DFT results

Q: What does optB86b-vdW give for a bilayer of α-In2Se3-type In2Te3 (fourfold side up) on α-In2Se3-type In2Te3 (fourfold side down) in AbBcA CaBbC stacking (registry given bottom first, anions in caps) (remark: not checked against measurements; a layer's own planes slip at some shifts, so it may keep its form only by symmetry)?
A: The valence band maximum relative to the vacuum above is -4.690 eV and the conduction band minimum relative to the vacuum above is -4.319 eV.